Computed values

La₆SnBi in P4/mmm, no. 123 | r²SCAN | elastic constant (C11) 67.0 GPa | elastic constant (C12) 33.6 GPa | elastic constant (C13) 33.9 GPa | elastic constant (C33) 66.7 GPa | elastic constant (C44) 30.0 GPa | elastic constant (C66) 29.9 GPa
Rb₂NbI₄Br₂ in C2/m, no. 12 | r2SCAN+rVV10 | nearest neighbours (Nb–Br) 2.53 Å | nearest neighbours (Nb–I) 2.83 Å | nearest neighbours (Rb–Br) 3.66 Å
Nb4InSnC2 in P-6m2 | r²SCAN | mean Bader basin volume (Nb) 14.2 Å³ | mean Bader basin volume (In) 23.5 Å³ | mean Bader basin volume (Sn) 23.7 Å³ | mean Bader basin volume (C) 11.5 Å³
Ni2P5O16 in P2/c | r2SCAN+U | mean Bader charge (Ni) 1.65 e | mean Bader charge (P) 3.88 e | mean Bader charge (O) -1.42 e
SrPdAuIn₂ in P4/nmm, no. 129 | r²SCAN | electrons per atom (filled shells, Pd 4d) 9.4 | band centre from the Fermi level (filled shells, Pd 4d) -3.00 eV | electrons per atom (filled shells, Au 5d) 9.6 | band centre from the Fermi level (filled shells, Au 5d) -4.85 eV | electrons per atom (filled shells, In 5s) 1.4 | band centre from the Fermi level (filled shells, In 5s) -5.60 eV
BaMgF₄ in Cmcm, no. 63 | r²SCAN | quadrupole coupling size (Mg) 8.16 MHz | highest NQR line (Mg) 2.41 MHz
ordered MoTe₀.₅Se₁.₅ in P-6m2, no. 187 | r2SCAN+rVV10 | bulk over shear modulus 1.42 | longitudinal sound speed 3.62 km/s | transverse sound speed 2.18 km/s | mean sound speed 2.41 km/s | Debye temperature 257 K | minimum lattice thermal conductivity 0.57 W/(m K)
CsTlGa₂I₈ in P-3, no. 147 | r2SCAN+rVV10 | electrons per atom (filled shells, Cs 5p) 6.0 | band centre from the valence band top (filled shells, Cs 5p) -7.62 eV | electrons per atom (filled shells, Tl 6s) 2.0 | band centre from the valence band top (filled shells, Tl 6s) -3.76 eV | electrons per atom (filled shells, Tl 6p) 1.0 | electrons per atom (filled shells, Ga 4s) 1.1
EuIn in P4/mmm, no. 123 | r²SCAN | calculated band gap 0.00 eV
ZrTiZn4 in F-43m | r²SCAN | site moments (Zr) 0.49 μB | site moments (Ti) 1.36 μB
C₁₂H₁₀CuIN₄ in P-1, no. 2 | r2SCAN+rVV10 | volume 11.1 Å³/atom
NaBa₂ReN₄ in P2₁/m, no. 11 | r²SCAN | electron mass (at 13° from c) 0.59 m_e | electron mass (along b) 0.75 m_e | electron mass (at 13° from the normal to the bc plane) 2.1 m_e